{"formula": "hydroxylated (-111) face of monoclinic-phase HfO2 bearing 2.3 terminal and 2.3 bridging OH groups per square nanometer", "case": "Hf atom (in C6H17HfN2O; bonded to 2 N and O, and to 2 O of the surface) of the adsorbed product of the step O-Hf(NEtMe)3* + H2O → O-Hf(NEtMe)2(OH)* + HNEtMe (earlier: Hf(NEtMe)4 binds at O-H and loses NEtMe as HNEtMe), coverage 0.76 × 10¹⁴ cm⁻²", "xc": "PBEsol ΔSCF on r²SCAN+rVV10 geometries", "remark": "not checked against measurements; the product may have lower forms; less sure for a transition metal in a compound", "Hf 4f7/2 binding energy shift relative to Hf bonded to 4 N in gas-phase Hf(NEtMe)4 [eV]": 0.63}